Calculations on the initial uptake of tricarbonyl(2,3-dimethylbutadiene)ruthenium after the inhibitor bis(dimethylamino)dimethylsilane (100 Pa; a full layer wherever it stays) on bare Ru(0001) versus methylated amorphous SiO₂ (a model of SiOCH), with 2.8 Si-CH₃ and 1.4 OH per nm² (P_prec = 10 Pa) with transition-state theory on r2SCAN+rVV10 (no better than guessing on published processes) (remark: this method missed its lab check on sticking probabilities; first steps on ideal surfaces, not a film's selectivity; one patch of a glass that a learned potential made; the slab may have a lower form; this approach missed its lab check on selectivity; uptake on Ru(0001) may be too high; uptake on SiOCH may be too high) yield a log10 of the uptake rate on Ru(0001) over that on SiOCH (150 °C) of 5.5, a log10 of the uptake rate on Ru(0001) over that on SiOCH (250 °C) of 4.4 and a log10 of the uptake rate on Ru(0001) over that on SiOCH (350 °C) of 3.7.